double perovskite Ba$_{2}$O$_{6}$SbY
functional: DD-r2SCANH with spin-orbit coupling
E$_{g}$^dir − E$_{g}$ (DD-r2SCANH): 0.00 eV

CaF$_{4}$Mg (P2$_{1}$/c, monoclinic)
functional: DD-r2SCANH
E$_{g}$^dir − E$_{g}$ (DD-r2SCANH): 0.00 eV

orthorhombic CaGeO$_{3}$ perovskite
functional: DD-r2SCANH with spin-orbit coupling
E$_{g}$^dir − E$_{g}$ (DD-r2SCANH): 0.07 eV

Ba2ZnP2 (Ibam)
functional: DD-r2SCANH with spin-orbit coupling
E$_{g}$^dir − E$_{g}$ (DD-r2SCANH): 0.13 eV